Calculated properties

| Crystal | Symmetry | System | Method | Remark | Result |
|---|---|---|---|---|---|
| amorphous Ga₂O₃ (a-Ga₂O₃) | - | O atom (neighbours Ga at 1.85 Å (which has 4 O), Ga at 1.89 Å (4 O), Ga at 2.05 Å (5 O); 3.57 Å from the defect) at an O vacancy (charge 0; the missing O was bonded to 2 Ga; nearest metals Ga at 1.3 Å, Ga at 1.6 Å, Ga at 3.0 Å, Ga at 3.5 Å and Ga at 3.7 Å), 1 eV broadening, energies calibrated against the measured ZnO peak | r2SCAN with a full core hole | such values missed their lab check; a learned potential made the glass; includes a lasting rearrangement of the glass | onset of the O K-edge absorption (where the cross-section reaches 0.25 Mb) 532.64 eV; centroid of the O K-edge absorption (over 528 to 548 eV) 538.63 eV; peak energy of the O K-edge absorption (1st of 4 peaks) 534.5 eV; peak energy of the O K-edge absorption (2nd of 4 peaks) 536.7 eV; peak energy of the O K-edge absorption (3rd of 4 peaks) 538.4 eV; peak energy of the O K-edge absorption (4th of 4 peaks) 545.3 eV |
| gas-phase reaction BBr3(NH3) → BBr3 + NH3 | - | - | CCSD(T)//PBE0-D3(BJ) | - | bond dissociation enthalpy at 298 K 111.3 kJ/mol |
| amorphous SiO₂ with 4.1 OH per 100 Å² of surface | - | reaction [C2H5O]* + MoOCl4 → Cl* + [C2H5O]MoOCl3 at a full inhibitor layer of ethanol (bound by EtOH + OH* → C2H5O* + H2O; 3.4 per nm²), supercell area of 1.45 nm² | HSE06-D3(BJ)//r2SCAN+rVV10 | not checked against measurements; one patch of a glass that a learned potential made; the slab has a lower form | reaction energy (from the separated reactants to the adsorbed products) -0.53 eV; reaction energy (from the separated reactants to the separated products) 0.04 eV |
| 2H-WSe2 (P63/mmc) with As on 6.25% of the Se sites (2.0×10²¹ cm⁻³) | - | bulk layered crystal, periodic array of neutral dopants, at the undoped r2SCAN+rVV10 lattice, no spin-orbit coupling | LAK on r2SCAN+rVV10 geometries | not checked against measurements | shift on doping of the lowest level into which the valence band edge splits (minority spin) -0.740 eV; spectral weight of the lowest level into which the valence band edge splits (minority spin) 11 %; shift on doping of the second-lowest level into which the valence band edge splits (minority spin) 0.252 eV; spectral weight of the second-lowest level into which the valence band edge splits (minority spin) 88 % |
| TaF₅ + Si₂Cl₆ → Ta(SiCl₃)F₄ + SiCl₃F (silylation, gas phase) | - | - | CCSD(T)//ωB97X-D3(BJ) | not checked against measurements | reaction enthalpy at 298 K 33.7 kJ/mol |
| layer of adsorbed NO on Si-terminated ZrSi₂(021) (lattice parameters c < a < b) | - | A = 0.92 nm² | optB88-vdW//rev-vdW-DF2 | not checked against measurements; lies above a mixture of thinner and denser layers in rev-vdW-DF2 | mean adsorption energy per adsorbate (negative if bound) (3.3 per nm²) -2.68 eV |
| Cu_Al defect 2.2 Å beneath the Al/Ir-terminated (110) surface of IrAl | - | - | RPBE on rescaled rev-vdW-DF2 geometries | the same calculation in rev-vdW-DF2 missed its lab check on pure metals | substitution energy (Cu taken from solid Cu, Al returned to solid Al) 2.25 eV; segregation energy (from the like site 4.4 Å deep, negative if this site is favored) 0.24 eV |
| WC | P6̄m2 | free-standing [0001] nanowire (d = 1.33 nm), 38 atoms per unit cell, composition W₁₉C₁₉, T = 300 K, transport along the wire axis | RPBE on rescaled r2SCAN geometries | not checked against measurements; partly reconstructed from the ideal cut; functionals differ widely on its moments; the k-mesh may miscount a channel | ballistic conductance (Fermi level shifted by -0.2 eV) 11.5 G₀; ballistic conductance (Fermi level shifted by -0.1 eV) 10.5 G₀; ballistic conductance (Fermi level shifted by +0.1 eV) 11.3 G₀; ballistic conductance (Fermi level shifted by +0.2 eV) 10.4 G₀ |
| monoclinic HfO₂ | P2₁/c | Sr_Hf defect, μ_tot(q = -1) = 1 μB, μ_tot(q = -2) = 0 μB | HISS | one charge is never the lowest (negative U); such values missed their lab check | relaxation energy (charge -1, from the geometry of charge -2) 1.44 eV; Huang Rhys factor (charge -1, from the geometry of charge -2) 42; effective phonon energy (charge -1, along the -1/-2 configuration coordinate) 30 meV; relaxation energy (charge -2, from the geometry of charge -1) 1.76 eV; Huang Rhys factor (charge -2, from the geometry of charge -1) 52; effective phonon energy (charge -2, along the -1/-2 configuration coordinate) 30 meV |
| monolayer MoS2 on a polar monolayer of CuInP2S6 | - | 2×2 on 1×1 cells, the polar layer strained to fit, the polar layer's dipole towards MoS2, which lies on its side with the Cu | rev-vdW-DF2 with spin-orbit coupling | not checked against measurements | valence band offset (MoS2's edge minus the polar layer's) 0.126 eV; valence band edge of MoS2 relative to the vacuum below the polar layer -6.454 eV; conduction band offset (MoS2's edge minus the polar layer's) 0.443 eV; conduction band edge of MoS2 relative to the vacuum below the polar layer -4.774 eV |
| β-Si₃N₄(0001) (6.0 NH₂/nm², 6.0 NH/nm²) | - | Zr atom (bonded to 4 Cl, and to N of the surface) of intact adsorbed ZrCl4, surface coverage 0.67 nm⁻² | PBEsol ΔSCF on r2SCAN+rVV10 geometries | not checked against measurements; less sure, as electrons probably drifted into a level that the hole pulls down; less sure for a transition metal in a compound | core-level Zr 3d5/2 binding-energy shift (relative to Zr bonded to 4 Cl in gaseous ZrCl4) -2.76 eV |
| gas-phase reaction ZnEtCl → ZnEt + Cl | - | - | a collision-limit estimate on ωB97M-V//PBE0-D3(BJ) | not checked against measurements | log10 of an upper bound on the high-pressure rate constant in s⁻¹ (200 °C) -33.2; log10 of an upper bound on the high-pressure rate constant in s⁻¹ (300 °C) -24.4; log10 of an upper bound on the high-pressure rate constant in s⁻¹ (400 °C) -18.3 |